DFT results

Mn2CuSbN in P4/mmm; r2SCAN meta-GGA; net moment: 0.00 μB per atom
V2CuSn in P-1; r2SCAN meta-GGA; energy of formation: -0.07 eV per atom
SnMo$_3$SiN$_5$ in P$\bar{3}$, no spin; r²SCAN+rVV10; density: 7.08 g/cm³; cohesive energy: 5.64 eV/atom; states at Fermi level: 0.321 per eV per atom
SrAgNbO4 in Cc; r2SCAN meta-GGA; computed least direct gap: 2.20 eV
LaIn$_3$O$_6$ in Pmc2$_1$; r2SCAN meta-GGA; net moment: 0.00 μB per atom
Mg$_3$NiSb in P2; r²SCAN+rVV10; volume: 22.0 Å³ per atom
HfIr$_3$B$_2$ in P6/mmm; r2SCAN meta-GGA; density: 16.75 g/cm³; energy above competing phases: 135 meV/atom; cohesive energy: 7.28 eV/atom; states at Fermi level: 0.36 per eV per atom
Ir$_4$Ge$_3$ in I$\bar{4}$3d, (310) surface plane; r2SCAN meta-GGA (remark: perhaps lowered by a distortion); surface energy: 0.18 J/m²
SrSiN$_2$ in P2$_1$/c; r²SCAN+rVV10; bulk modulus: 114 GPa
PON in Cmcm; DD-r²SCANH; computed band gap: 2.35 eV
K$_7$Co$_7$O$_{16}$ in P$\bar{4}$; r²SCAN+U; volume: 16.7 Å³ per atom
MnSnS$_2$ in Pmn2$_1$; r²SCAN+rVV10; net moment: 0.00 μB per atom